## Te-I, substitutional Bi atom
HSE06 results
remark: this method missed its lab check
most positive thermodynamically stable charge state: 0.00 e
lowest stable charge state q: -1 e

## α-NbO2 (I41/a), C on O's site, on the 16f site with 3 Nb neighbours at a mean 2.04 Å
HSE06 results
remark: a further charge may be stable; a lower state may be missing
most positive thermodynamically stable charge state: 0.00 e
lowest stable charge state q: -2 e

## monoclinic Al$_7$BN$_8$ (Cm, #8), Ni at the Al position, ordered compound, not a random alloy, Wyckoff site 4b, 4 × N at d$_{avg}$ = 1.90 Å
r²SCAN with HSE06 band edges results
remark: a further charge may be stable; this method missed its lab check
most positive thermodynamically stable charge state: 3 e

## CuAu-ordered GaAlAs2 (P-4m2), Mn on Al's site, an ordered alloy
HSE06 results
remark: this method missed its lab check
most positive thermodynamically stable charge state: 0.00 e
lowest stable charge state q: -1 e

## Aurivillius-phase SrBi2Ta2O9 (Cmc21), interstitial Ag
r²SCAN with HSE06 band edges results
remark: a further charge may be stable; a lower state may be missing
most positive thermodynamically stable charge state: 3 e
lowest stable charge state q: 0.00 e

## sinoite (Si$_2$ON$_2$), Sr at the Si position
DD-RSH-CAM results
remark: a charge may not be stable; a further charge may be stable
most positive thermodynamically stable charge state: 4 e

## anatase (TiO$_2$), Y at the Ti position
r²SCAN with HSE06 band edges results
remark: a further charge may be stable; this method missed its lab check
most positive thermodynamically stable charge state: 2 e
lowest stable charge state q: -1 e

## GaSb, Au at the Ga position
HSE06 results
most positive thermodynamically stable charge state: 0.00 e
lowest stable charge state q: -2 e